DFT results

InGaZnO4 in a low-density amorphous state at 5.24 g/cm³, O atom (bonded to 1 In, 1 Ga and 2 Zn at 1.88 to 2.48 Å), no defects, quench #6
functional: r2SCAN with semicore states
remark: such values missed their lab check; a learned potential made the glass; the sign means little, as η is near 1
¹⁷O C_Q: 3.57 MHz